W on Hf's site next to interstitial H in monoclinic HfO2 in P21/c (net spin 1 μB at charge 0 and 2 μB at charge -1) was studied in DD-r2SCAN, where its (-/0) CTL above the VBM equals 5.02 eV and its (-/0) CTL below the CBM equals 1.56 eV.

Within HSE06, the Mg_Si–C_N complex in β-N4Si3 (global-minimum configuration found for each charge state) (remark: not checked against measurements) is found to have a (-/0) CTL above the VBM of 1.59 eV, a pressure coefficient of ε(0/-1) − EV of 1 meV/GPa and a pressure derivative of the (0/-1) level depth below the conduction-band minimum of 13 meV/GPa.

The Li_i defect in rhombohedral Sb2Te3 in R-3m, No. 166 was studied in DD-RSH-CAM + a hydrogenic model with r2SCAN's band mass (remark: an unsure finite-size correction; a lower state may be missing; spin-orbit coupling matters here, and is left out; this method missed its lab check), where its (0/+) CTL above the VBM equals 0.28 eV and its (0/+) CTL below the CBM equals 0.00 eV.

The Vac_O–F_O complex in alpha-quartz O2Si (M_tot = 0 μ_B at q = +3, M_tot = 1 μ_B at q = +2, metastable state at q = +2) was studied in HISS (remark: one charge is never the lowest (negative U); the pair isn't bound at some charges; an unsure charge correction; this method missed its lab check), where its (2+/3+) CTL above the VBM equals 3.95 eV and its (2+/3+) CTL below the CBM equals 5.02 eV.

Within DD-RSH-CAM, the Si_Al defect in tetragonal ordered In0.5Al0.5P in P-4m2, No. 115 (remark: this method missed its lab check) is found to have a (0/+) CTL above the VBM of 2.32 eV and a (0/+) CTL below the CBM of 0.05 eV.

Within r2SCAN+rVV10 with HSE06 band edges, the Mg_i defect in stibnite S3Sb2 (remark: a lower state may be missing) is found to have a (0/2+) CTL above the VBM of 1.34 eV and a (0/2+) CTL below the CBM of 0.49 eV.

The Ir_Si defect in 3C-CSi (overall spin moment 0 μB when the defect charge is +1, 1 μB when it is 0) was studied in HISS (remark: this method missed its lab check), where its (0/+) CTL above the VBM equals 2.12 eV and its (0/+) CTL below the CBM equals 0.63 eV.

Within DD-r2SCAN, the S_N–Fe_Ga complex in GaN (global-minimum configuration found for each charge state) (remark: not checked against measurements) is found to have a (0/+) CTL above the VBM of 2.22 eV, a pressure coefficient of ε(+1/0) − EV of 4 meV/GPa and a pressure derivative of the (+1/0) level depth below the conduction-band minimum of 34 meV/GPa.

Within r2SCAN+rVV10 with HSE06 band edges, the Cu_Mg defect in cubic ordered Mg0.75Cd0.25Te in P-43m, No. 215 (chemically ordered alloy) (remark: spin-orbit coupling matters here, and is left out; less sure for a partly filled d or f shell; the host's gap may be too narrow; this method missed its lab check) is found to have a (0/+) CTL above the VBM of 0.30 eV, a (0/+) CTL below the CBM of 2.45 eV, a (-/0) CTL above the VBM of 0.93 eV and a (-/0) CTL below the CBM of 1.83 eV.

The Nb_Ge defect in Ge (global-minimum configuration found for each charge state) was studied in r2SCAN (remark: one charge would lose its carrier to a band), where its (-/0) CTL above the VBM equals -0.02 eV, its pressure coefficient of ε(0/-1) − EV equals 3 meV/GPa and its pressure derivative of the (0/-1) level depth below the conduction-band minimum equals 43 meV/GPa.

Within HSE06, the O_i–Al_Ga complex in monoclinic GaInO4Zn in P2/m, No. 10 (cation-ordered structure, total magnetic moment 1 μB for q = -1 and 0 μB for q = -2, metastable configuration at q = -2) (remark: one charge is never the lowest (negative U); the pair isn't bound at some charges) is found to have a (2-/-) CTL above the VBM of 2.38 eV and a (2-/-) CTL below the CBM of 0.64 eV.

Within HISS, Tc on Si's site in diamond cubic Si in Fd-3m (net spin 2 μB at charge +1 and 1 μB at charge 0) (remark: this method missed its lab check) is found to have a (0/+) CTL above the VBM of 0.28 eV and a (0/+) CTL below the CBM of 1.14 eV. As measured, Si (Fd-3m) has a defect level below the conduction band of 0.35 eV (for Tc, donor).

The Co_Hf defect in ordered Hf0.5Zr0.5O2 in Cmmm, No. 65 was studied in DD-RSH-CAM (remark: less sure for a partly filled d or f shell; a charge may not be stable; this method missed its lab check), where its (0/+) CTL above the VBM equals 1.43 eV, its (0/+) CTL below the CBM equals 5.10 eV, its (-/0) CTL above the VBM equals 1.62 eV and its (-/0) CTL below the CBM equals 4.90 eV.

Within r2SCAN, Se on O's site in bixbyite In2O3 in Ia-3 (net spin 1 μB at charge +3 and 0 μB at charge +2, in a metastable form at charge +3) (remark: it has rearranged away from the named sites; one charge is never the lowest (negative U); one charge would lose its carrier to a band; the host itself traps this carrier about as well; this method missed its lab check) is found to have a (2+/3+) CTL above the VBM of -0.50 eV and a (2+/3+) CTL below the CBM of 2.17 eV.

Within HSE06, the Zn_Al–Hf_Al complex in α-Al2O3 in R-3c, No. 167 (global-minimum configuration found for each charge state) (remark: its two charges lie on unlike sites or axes; not checked against measurements) is found to have a (-/0) CTL above the VBM of 7.34 eV, a pressure coefficient of ε(0/-1) − EV of 12 meV/GPa and a pressure derivative of the (0/-1) level depth below the conduction-band minimum of 40 meV/GPa.

Within HSE06, Ni on Mg's site in MgZn7Se8 in F-43m (an ordered alloy) (remark: less sure for a partly filled d or f shell; the host's gap may be too narrow; this method missed its lab check) is found to have a (-/0) CTL above the VBM of 1.95 eV and a (-/0) CTL below the CBM of 0.55 eV.